At the r²SCAN level, CuGa₈ in I4/mmm, #139 shows a bare plasma frequency ω_pl of 9.29 eV, a Fermi velocity v_F (rms) of 13.5 ×10⁵ m/s, a λ × ρ_0 of 8.03 ×10⁻¹⁶ Ω m², a lowest Drude plasma frequency of 9.17 eV, a maximum plasma frequency of 9.53 eV and a ρ × λ (best axis) of 7.65 ×10⁻¹⁶ Ω m².